First-principles data

orthorhombic C2Cl4N3Bi in Cmcm, No. 63 was studied in rVV10, where its DOS near E_F (about ±0.4 eV) equals 0.546 states/eV per atom.
Within PET-OMat-S (machine-learned potential), orthorhombic Cs3TaSe3Te in Cmc2_1, No. 36 is found to have a lowest zone-center optical phonon frequency (negative if imaginary) of 19.30 cm-1.